First-principles data

With rSCAN, we obtain for Rh4S3Sb4Se (R3, #146) (remark: doubtful: it includes the strain energy of another functional's geometry) a formation enthalpy of -0.64 eV/atom.

With r²SCAN+D3(BJ), we obtain for PdPtSSe3 (P-1, #2) (P-1 order with 42% unlike pairs) a formation enthalpy of -0.36 eV/atom.

With MACE-MPA-0 (machine-learned potential), we obtain for Sr2In6Pb (P-3m1) a formation enthalpy of -0.28 eV/atom.

With HSE06, we obtain for Co2GaIr2Mn2Si (P-4m2, #115) a formation enthalpy of -0.56 eV/atom.

With HSE06, we obtain for HfZn3AlGa2 (C2/m) (C2/m order with 33% unlike pairs) (remark: doubtful: it includes the strain energy of another functional's geometry) a formation enthalpy of -0.19 eV/atom.

Calculations on Br12Cu2SiSn (P-1, #2) with PBEsol yield a formation enthalpy of -0.55 eV/atom.

Calculations on Bi3Sc4Te (Cmmm, #65) with PET-OMat-S (machine-learned potential) yield a formation enthalpy of -0.77 eV/atom.

Calculations on HgPbSe2 (R-3m, #166) with PBEsol yield a formation enthalpy of -0.31 eV/atom.